Computed values

Formula  Space group  Functional  Highest longitudinal piezoelectric constant e [C m⁻²]  Maximum longitudinal piezoelectric strain coefficient [pC/N]  max. shear d coefficient [pC/N]  Hydrostatic piezoelectric strain coefficient (magnitude) [pC/N]  Maximum g33 over all directions [mV m/N]  Largest electromechanical coupling k_t² [%]
21R-SiC  R3m  r2SCAN  0.03  0.1  0.2  0.0  0.9  0.0
SrCu4TiO17P4  P4212  r²SCAN and HSE06  0.00  0.0  8.6  0.0  0.0  0.0
Ca3Ti2O7 (calcium titanium oxide)  Cmc21  r2SCAN  4.87  26.5  41.7  15.9  27.8  10.4
Ca6CoC2N7  P21212  r²SCAN and PBEsol+U  0.33  9.9  44.9  0.0  74.9  0.7
KCoPO4·H2O  Pc  r²SCAN+U and HSE06  0.37  4.9  8.4  4.8  80.7  2.6
AlGaTeO6  P42nm  r2SCAN  0.03  0.1  0.2  0.0  1.0  0.0
YLaO2Te  I4mm  r2SCAN  0.82  24.6  62.9  2.0  108  2.9
Ga2ZnTeSe3  P1  r²SCAN+rVV10 and r²SCAN  0.16  2.0  2.9  0.5  22.2  0.3